Simulation summary

3C-SiC, tungsten on the silicon site (W_{Si}), 3C polytype, charge +1, spin 1/2, about D2d symmetry, nucleus: Si with 4 C at 1.88 to 1.89 Å, 5.34 Å from the atom with the most spin, mean of 8 alike by HSE06 hybrid DFT → site spin magnetisation (Voronoi-cell integration) 0.001 electrons
monoclinic HfO2 (#14), tungsten-vacancy pair (W_{Hf}–V_{Hf}), charge -3, spin 1/2, about C1 symmetry, nucleus: Hf with 7 O at 1.92 to 2.32 Å, 3.98 Å from the atom with the most spin by PBEsol on HSE06 geometries → site spin magnetisation (Voronoi-cell integration) 0.003 electrons